Computed values

We ran PBEsol+D3 on ZnGa2O4 (Cmcm) and found that its effective mass of electrons is 0.20 m₀.

When AgCuHgSiS4 (I-4, No. 82) is calculated with r2SCAN, the effective mass of electrons is 0.17 m₀.

We ran HSE06 on RbCuS (P63/mmc, No. 194) and found that its effective mass of electrons is 0.24 m₀.

When Li2TaNbO6 (Imm2, No. 44) is calculated with HSE06, the effective mass of electrons is 0.56 m₀.

We ran r2SCAN on CuAl4InO8 (R3m, No. 160) and found that its effective mass of electrons is 0.40 m₀.

We ran r2SCAN on CaPbHf2O6 (Imm2) (remark: doubtful) and found that its effective mass of electrons is 0.53 m₀.

We ran r2SCAN+D3(BJ)-ATM on AgCdScSe3 (Cm, No. 8) and found that its effective mass of electrons is 0.30 m₀.

We ran GLLB-SC on SnZn3SSe3 (Pmm2, No. 25) and found that its effective mass of electrons is 0.30 m₀.

We ran TASK on Au2Ga2SeS3 (Cm, No. 8) and found that its effective mass of electrons is 0.76 m₀.

We ran r2SCAN on Zn5SSe4 (I-4m2) and found that its effective mass of electrons is 0.14 m₀.

When In2Al3As4Sb (R3m, No. 160) is calculated with LDA, the effective mass of electrons is 0.05 m₀.

We ran LDA on Ba2Nb2O7 (C2/m) and found that its effective mass of electrons is 0.65 m₀.

We ran r2SCAN+rVV10 on Ba3Bi2Se6 (R-3m, No. 166) and found that its effective mass of electrons is 0.35 m₀.

When InGaAlSb3 (Cm, No. 8) is calculated with PBEsol (remark: doubtful: the gap is so narrow that the bands may be inverted), the effective mass of electrons is 0.02 m₀.

When Cd2Zn2S3Se (R3m, No. 160) is calculated with SCAN+rVV10, the effective mass of electrons is 0.15 m₀.

We ran SCAN+rVV10 on NaLiZnSe2 (P3m1, No. 156) and found that its effective mass of electrons is 0.16 m₀.

We ran HLE17 on Ca5MgSSe5 (Cm, No. 8) (remark: doubtful) and found that its effective mass of electrons is 0.52 m₀.

We ran r2SCAN on K2ScH5 (P4/mmm) (remark: doubtful) and found that its effective mass of electrons is 1.12 m₀.

We ran r2SCAN+D4 on KCuGaBO4 (I-4, No. 82) and found that its effective mass of electrons is 0.39 m₀.

When NbOBr2I (C2/m) is calculated with rVV10, the effective mass of electrons is 2.64 m₀.

We ran r2SCAN on LiAgSc2Te4 (I-4) and found that its effective mass of electrons is 1.27 m₀.

We ran r2SCAN+rVV10 on MgHg2S3 (P3m1, No. 156) and found that its effective mass of electrons is 0.08 m₀.

We ran HSE06 on K3F2Br (Immm) and found that its effective mass of electrons is 0.47 m₀.

We ran HISS+SOC on TlCdRhCl6 (P312, No. 149) and found that its effective mass of electrons is 0.99 m₀.